Simulation summary

1. amorphous HfO2 with 6.7 OH per nm², reaction CHO2* + H2O → HCOOH + OH* at a full inhibitor layer of HCOOH (bound by HCOOH + OH* → CHO2* + H2O; 6.7 per nm²), 1.19 nm² cell, gas at 10 Pa: transition-state theory on HSE06-D3(BJ)//r2SCAN+rVV10 (remark: r2SCAN+rVV10 missed its lab check on layers' densities and losses; a higher saddle may lie on the way; an unconfirmed saddle; one patch of a glass that a learned potential made; with estimated vibrations) Arrhenius activation energy of the reaction from the adsorbed state at 250 °C 1.28 eV, log10[k(250 °C)/s⁻¹] for the adsorbed precursor state reacting 3.0, log10 of the rate constant of the reverse reaction in s⁻¹ at 250 °C 7.4, log10 of the reaction probability per surface collision at 250 °C -8.5
2. clean Cu(110) surface, reaction MoO2Cl2 → MoO2Cl* + Cl*, A = 1.08 nm² per cell: RPBE//r2SCAN+rVV10 (remark: not checked against measurements; a structure isn't fully relaxed) adsorbed-product state energy with respect to the isolated reactants (with annealing of the surface) -0.63 eV
3. amorphous SiO₂ surface with an OH density of 4.1 nm⁻², hydridodimethylaluminium adsorbed, 1.45 nm² slab cell, gas phase at 10 Pa: transition-state theory on r2SCAN+rVV10 (remark: not checked against measurements; one patch of a glass that a learned potential made; the slab has a lower form) common logarithm of the fraction of sites occupied by the intact molecule at equilibrium at 250 °C, disregarding reactions -1.3
4. clean Ru(0001) surface, HfCl4 adsorbed on a full inhibitor layer of butyltrihydroxysilane (bound by Si(nBu)(OH)3 → SiC4H11O3* + ½ H2; 5.1 per nm²), less one molecule per cell,, A = 1.57 nm² per cell: transition-state theory on r2SCAN+rVV10 (remark: not checked against measurements; it binds more strongly between the inhibitors; the reference layer relaxed to a lower form; with estimated vibrations) lg(k_des/s⁻¹), molecular desorption, T = 150 °C 12.2
5. clean (100)-oriented TiN surface, reaction [CH3O]* + Ru(tmm)(CO)3 → [CH3O]Ru(tmm)(CO)2* + CO (Ru(tmm)(CO)3 = tricarbonyl(trimethylenemethane)ruthenium) at a full inhibitor layer of trimethoxy(phenyl)silane (bound by SiPh(OMe)3 → SiC8H11O2* + CH3O*; 1.1 per nm²), A = 1.78 nm² per cell: optB88-vdW//r2SCAN+rVV10 (remark: not checked against measurements; from a constrained structure, not a true saddle) E_TS relative to the separated reactants 0.94 eV, E_TS − E_IS, with the adsorbed state as initial state (IS) 1.89 eV
6. bare W(110), reaction SiH2(NEt2)2 → SiH(NEt2)2* + H* (SiH2(NEt2)2 = bis(diethylamino)silane) at a full inhibitor layer of aniline (bound by aniline → C6H6N* + ½ H2; 2.7 per nm²), less one molecule per cell,, 1.48 nm² cell: optB88-vdW//r2SCAN+rVV10 (remark: not checked against measurements) reaction energy from the separated reactants to the adsorbed products -2.12 eV
7. amorphous Al₂O₃ surface with an OH density of 7.2 nm⁻², reaction MoCl5 → MoCl4* + Cl* at a full inhibitor layer of (dimethylamino)dimethyl(3,3,3-trifluoropropyl)silane (bound by SiMe2(C2H4CF3)(NMe2) + H* → SiC5H10F3* + C2H7N; 1.8 per nm²), 1.11 nm² slab cell, gas phase at 10 Pa: transition-state theory on optB88-vdW//r2SCAN+rVV10 (remark: not checked against measurements; a product has no bond to the surface, and might desorb; a surface atom is drawn up, over an unknown barrier; an unconfirmed saddle; one patch of a glass that a learned potential made; other bonds change too; the slab has a lower form; with estimated vibrations) log10 of the rate constant of the reverse reaction in s⁻¹ at 400 °C 0.2
8. amorphous MoO3 with 4.1 OH per nm² (a model of molybdenum's native oxide), carrying the product of Mo(MeCp)(CO)2(NO) → Mo(MeCp)(CO)(NO)* + CO, reaction Mo(MeCp)(CO)(NO)* + H2 → MoH(MeCp)(CO)(NO)* + H* (with that H on an atom that held the fragment, with further changes of bonds), A = 1.46 nm² per cell: rev-vdW-DF2//r2SCAN+rVV10 (remark: not checked against measurements; one patch of a glass that a learned potential made; other bonds change too; the precursor's own reaction is doubtful) reaction energy from the separated reactants to the adsorbed products -0.20 eV
9. bare Mo(110), reaction Ru(acac)2(CO)2 → C12H13O6Ru* + H* (by C-H scission; Ru(acac)2(CO)2 = bis(acetylacetonato)dicarbonylruthenium), 1.54 nm² cell: r2SCAN+rVV10 (remark: this method missed its lab check on barriers; a lower path may exist) E_TS relative to the separated reactants -5.09 eV